| crystal | symmetry | system | method | remark | result | observed |
|---|---|---|---|---|---|---|
| Zr5NiSb3 | P63/mcm | Ta substituting for Zr (8-fold site), 1 in 20 | HSE06 hybrid DFT | - | substitution energy 1.14 eV | - |
| Rb₄SSe (112̄0) surface | No. 166 | 5.5 Å film | PET-MAD-S 1.6 (machine-learned potential) | - | specific surface energy 0.24 J/m² | - |
| RbPO₃ | No. 14 | cesium atom occupying a rubidium lattice site, 1 in 8 | r2SCAN meta-GGA | - | substitution energy 0.03 eV | - |
| Ag₈Sn₃ (100) surface | No. 12 | 4.5 Å film | r2SCAN+SOC | - | density of states within about 0.2 eV of the Fermi energy 0.392 states/eV per atom | - |
| HfMn₈Al₃ | No. 156 | tin atom occupying an aluminum lattice site (next to 3 Al, 1 Hf and 12 Mn), 1 in 9 | r2SCAN meta-GGA | doubtful: the cells may be in different spin or electronic states, so their differences needn't come from the stated change | length of lattice vector a 4.946 Å; unit cell dimension c 7.898 Å; average distance from the dopant site to its 16 nearest neighbors 2.950 Å; change in cell volume per atom 0.086 % | - |
| Sc₃PdAg₃O₈ | No. 12 | neutral oxygen vacancy (next to 1 Ag, 1 Pd and 2 Sc), 30-atom cell, from the pure elements | DFT (PBEsol) | - | ΔEf 2.23 eV | - |
| Zr5AlSb3 | P63/mcm | neutral Zr-on-Al antisite, 36-atom cell, from the pure elements | PET-OMat-S (machine-learned potential) | - | ΔEf 2.45 eV | - |
| La₃Cu₄P₄ | No. 71 | neutral oxygen in an interstitial position, 33-atom cell, from the pure elements | WC | doubtful: it includes the strain energy of another functional's geometry | ΔEf -4.23 eV | - |
| HfNi₂Te₃ (001) surface | No. 12 | 21.3 Å film | MACE-MPA-0 (machine-learned potential) | - | specific surface energy 0.37 J/m² | - |
| WC-type MoN | P-6m2 | - | DFT-LDA | - | computed band gap 0.00 eV | MoN (phase not stated): band gap = 0 eV (a metal, no gap) |
| GaAlN₂ (100) surface | No. 29 | 10.9 Å film | r2SCAN meta-GGA | - | computed lowest direct bandgap 2.678 eV | - |
| Mg3Ru2PtSn3 | P-62m | (10-10) surface, 6.5 Å film | HSE06 hybrid DFT | - | electron work function 4.33 eV | - |
| orthorhombic Cu2GeSe3 | Imm2 | N substituting for Se (next to 2 Cu and 2 Ge), 1 in 15 | r2SCAN meta-GGA | - | length of lattice vector a 3.843 Å; unit-cell edge length b 11.65 Å; unit cell dimension c 5.502 Å; average distance from the dopant site to its 4 nearest neighbors 1.952 Å; change in cell volume per atom -4.781 % | - |
| monoclinic Cu₂SiS₃ | No. 9 | silver atom occupying a silicon lattice site, 1 in 6 | HSE06 hybrid DFT | doubtful: it includes the strain energy of another functional's geometry | substitution energy 3.63 eV | - |
| AlInGa3P5 | Cm | - | HSE06 hybrid DFT | - | ΔEf -0.51 eV/atom | - |
| BaBi₃ (111) surface | No. 221 | 5.8 Å film | r2SCAN meta-GGA | - | specific surface energy 0.29 J/m² | - |
| Ta4NbMo5 | P4/mmm | (101) surface, 9.4 Å film | MVS | - | electron work function 3.86 eV | - |
| Ta2Fe6B | Fm-3m | - | GAM | - | density of states within about 0.4 eV of the Fermi energy 0.950 states/eV per atom; electron spin polarization in an energy window around EF -78.19 %; highest spin magnetic moment among all atomic sites 1.389 Bohr magnetons | - |
| TbIrSi₃ (100) surface | No. 107 | 8.3 Å film | DFT (PBEsol) | - | density of states within about 0.2 eV of the Fermi energy 1.699 states/eV per atom; electron spin polarization in an energy window around EF -73.82 %; highest spin magnetic moment among all atomic sites 5.847 Bohr magnetons | - |
| LaAu₂AgAl₂ | No. 164 | neutral carbon in an interstitial position, 24-atom cell, from the pure elements | DFT (PBEsol) | doubtful: it relaxed to a cell whose proportions differ from the given one's by over 8% | ΔEf 1.52 eV | - |
| Ni₈Au₃ | No. 12 | - | DFT (PBEsol) | - | computed band gap 0.00 eV | - |
| Cs₂Pt₂NiSe₄ | No. 69 | neutral nickel vacancy, 36-atom cell | DFT (PBEsol) | doubtful: the moment doesn't fit the electron count, so bands are partly filled on this k-mesh | net spin magnetisation per cell 1.583 Bohr magnetons; highest spin magnetic moment among all atomic sites 0.173 Bohr magnetons | - |
| CuAl2-type FeGe₂ | - | tantalum atom occupying a germanium lattice site, 1 in 16 | DFT (PBEsol) | - | substitution energy 0.06 eV | - |
| MoSiC2 | P-4m2 | - | DFT-LDA | doubtful: it includes the strain energy of another functional's geometry | ΔEf 0.43 eV/atom | - |